crystal  symmetry  functional  result
BaSn(BO3)2  R-3  HSE06 hybrid DFT  calculated E_gap 5.73 eV
Ba3PbSe4  Pm-3m  r2SCAN+rVV10  net magnetization 0.00 μ_B/atom
ZnV4S8  F-43m  r2SCAN meta-GGA  largest local moment 1.38 Bohr magnetons; saturation magnetization 0.30 T; energy by which FM order is favored over the best competing order 10 meV per magnetic atom
AlVO(BO3)  P2_1/c  r2SCAN+U  volume per atom 9.1 Å^3/atom